harmonic transition-state theory on optB88-vdW//rev-vdW-DF2 run on SiF3N(CH3)2(ads) → N(CH3)2(ads) + SiF3(ads) on δ-Ni2Si(100) with Ni termination, axes b < a < c (remark: the same calculation in rev-vdW-DF2 missed its lab check on barriers; DFT didn't follow the whole path) finished: log10 of the forward rate coefficient in s⁻¹ at 200 °C = 2.3, log10 of the forward rate coefficient in s⁻¹ at 300 °C = 4.1, log10 of the forward rate coefficient in s⁻¹ at 400 °C = 5.3, common logarithm of the rate constant of the back reaction in s⁻¹ per site, at 300 °C and unit coverages = 3.2, log10 of the reactive sticking probability at 300 °C = -4.2
PBEsol on rescaled r²SCAN geometries run on cubic Al (Fm-3m), suspended (110)-oriented film, 0.71 nm in thickness,, d = 5 ML, current parallel to [001], T = 300 K (remark: not checked against measurements) finished: ballistic conductance per unit width = 9.30 G₀/nm, conductance per unit cross-section in the ballistic limit = 1.01 ×10¹⁵ S/m², area-normalized ballistic conductance relative to bulk = 0.656, CRTA conductivity divided by the bulk value at identical τ = 0.599
transition-state theory on ωB97M-V//r²SCAN+rVV10 with a CCSD(T) cluster correction run on β-Si3N4 (0001) surface with NH2 and NH densities of 6.0 and 6.0 nm⁻², respectively, reaction N-H* + AlMe2(OiPr) → N-AlMe(OiPr)* + CH4 (first ligand exchange), 1.50 nm² surface cell (remark: r2SCAN+rVV10 missed its lab check on barriers) finished: common logarithm of the rate constant in s⁻¹ for the adsorbed reactant to cross the barrier at 100 °C = -7.0, common logarithm of the rate constant in s⁻¹ for the adsorbed reactant to cross the barrier at 200 °C = -2.8, common logarithm of the rate constant in s⁻¹ for the adsorbed reactant to cross the barrier at 300 °C = -0.1, common logarithm of the rate constant in s⁻¹ for the adsorbed reactant to cross the barrier at 400 °C = 1.9
HSE run on near-interfacial V_O defect with one H atom added, a-SiO2 on a-InGaZnO4, model #2, distance from interface 1 into the amorphous InGaZnO4: 1.2 Å (remark: one site in one model; shallow levels aren't counted; the passivant doesn't stay bonded at the defect; the defect moves or rebonds away from this site; its depth differs with its charge) finished: stable charge q between the valence and conduction band edges of a-InGaZnO4 = 3 e